Crystal, Symmetry, Case, Functional, Adsorption energy of COOH by RPBE [eV], Adsorption energy of HCOO by RPBE [eV], Adsorption energy of COOH less that of HCOO by RPBE [eV]
In2CuCa, "Cmcm, No. 63", (010) facet, RPBE, -1.00, -2.85, 1.854